SevenNet-0 (machine-learned potential) run on Sr2ZrTiO6 [I4/m], (100) surface, 11.2 Å film finished: surface energy = 0.91 J/m²
PBEsol run on P2Te3 [Pnma], (010) surface, 3.8 Å film (remark: doubtful: it includes the strain energy of another functional's geometry) finished: surface energy = 0.15 J/m²
LDA run on Fe₃Ni₂ (001) [Immm, #71], 19.7-Å-thick slab (remark: doubtful: it includes the strain energy of another functional's geometry) finished: surface energy = 2.85 J/m²
PBE run on cobalt monoboride (001) [Pnma, #62], 3.9-Å-thick slab (remark: doubtful: it includes the strain energy of another functional's geometry) finished: surface energy = 3.01 J/m²
PBEsol run on vanadium monoselenide (11-20) [P6₃/mmc, #194], 7.3-Å-thick slab (remark: not the ground state) finished: surface energy = 0.82 J/m²
PBE run on FeB [Cmcm], (001) surface, 8.8 Å film finished: surface energy = 3.05 J/m²
LDA run on Sc₂InN₃ (001) [Immm, #71], 19.2-Å-thick slab (remark: doubtful: it includes the strain energy of another functional's geometry) finished: surface energy = 2.97 J/m²
PET-MAD-S 1.6+D3(BJ) (machine-learned potential) run on ordered GaAs₀.₈Sb₀.₂ (11-20) [R3m, #160], 6.2-Å-thick slab finished: surface energy = 0.80 J/m²
RPBE+D3 run on NaAlSi (100) [P4/nmm, #129], 6.1-Å-thick slab (remark: doubtful: it includes the strain energy of another functional's geometry) finished: surface energy = 0.85 J/m²
PBE run on LiBeIrCu (110) [F-43m, #216], 9.8-Å-thick slab (remark: doubtful: it includes the strain energy of another functional's geometry) finished: surface energy = 1.34 J/m²
EAM (force field) run on MgAl [R-3m], (10-10) surface, 8.8 Å film finished: surface energy = 0.71 J/m²
SevenNet-0 (machine-learned potential) run on NaAgH₂F₄ (010) [C2/m, #12], 7.0-Å-thick slab finished: surface energy = 0.21 J/m²
SevenNet-0 (machine-learned potential) run on Sr₃Fe₂O₅ (010) [Immm, #71], 5.7-Å-thick slab finished: surface energy = 0.90 J/m²
PBE run on Ru2ZnSi [P4/mmm], (110) surface, 8.2 Å film (remark: doubtful: it includes the strain energy of another functional's geometry) finished: surface energy = 1.84 J/m²
RPBE run on rutile-type silica (100), 6.3-Å-thick slab finished: surface energy = 0.90 J/m² [experiment: SiO2 (phase not stated): mean surface energy = 0.307 J/m² (silica)]
PET-OMAD-S (machine-learned potential) run on CdZn₂Se₃ (11-20) [P3m1, #156], 4.0-Å-thick slab finished: surface energy = 0.29 J/m²
r2SCAN run on Si3C [R3m], (11-20) surface, 13.2 Å film finished: surface energy = 0.85 J/m²
SevenNet-0 (machine-learned potential) run on C49 titanium disilicide (001), 5.3-Å-thick slab finished: surface energy = 1.52 J/m²
SevenNet-l3i5 (machine-learned potential) run on rutile vanadium dioxide (100) [P4₂/mnm, #136], 4.6-Å-thick slab finished: surface energy = 0.86 J/m²
PBEsol run on hafnium digermanide (001) [Cmcm, #63], 7.5-Å-thick slab finished: surface energy = 1.36 J/m²
PBEsol run on TiTaGe₂Si₂ (100) [C2, #5], 4.3-Å-thick slab finished: surface energy = 1.65 J/m²
LDA run on hcp Y [P63/mmc], (10-11) surface, 8.2 Å film finished: surface energy = 1.18 J/m²
r2SCAN run on Fe [Fm-3m], (111) surface, 5.9 Å film (remark: doubtful: it includes the strain energy of another functional's geometry) finished: surface energy = 2.89 J/m² [experiment: Fe (bcc, Im-3m): mean surface energy = 2.1 J/m²]
TPSS run on niobium arsenide (110) [I4₁md, #109], 8.5-Å-thick slab (remark: doubtful: it includes the strain energy of another functional's geometry) finished: surface energy = 1.95 J/m²
PBE run on Pb₄SnSe₅ (11-20) [R-3m, #166], 6.6-Å-thick slab finished: surface energy = 0.45 J/m²
optB88-vdW run on Ga₂AlSb₃ (100) [Imm2, #44], 4.3-Å-thick slab (remark: doubtful: it includes the strain energy of another functional's geometry) finished: surface energy = 0.54 J/m²
SevenNet-0 (machine-learned potential) run on VW3Si8 [Immm], (010) surface, 3.9 Å film finished: surface energy = 1.48 J/m²
LDA run on CdGeN2 [R3m], (11-20) surface, 8.4 Å film (remark: doubtful: it includes the strain energy of another functional's geometry) finished: surface energy = 0.91 J/m²
PET-MAD-S 1.6 (machine-learned potential) run on ordered ZnS₀.₅Se₀.₅ (11-20) [R3m, #160], 3.9-Å-thick slab finished: surface energy = 0.39 J/m²
PET-OMat-S (machine-learned potential) run on AuAg3 [P63/mmc], (0001) surface, 7.2 Å film finished: surface energy = 0.73 J/m²
PBEsol run on chalcopyrite CuTlSe₂ (110), 4.1-Å-thick slab finished: surface energy = 0.31 J/m²
r2SCAN+rVV10 run on chalcopyrite BeSnAs₂ (110) [I-42d, #122], 11.9-Å-thick slab (remark: doubtful: it includes the strain energy of another functional's geometry) finished: surface energy = 0.98 J/m²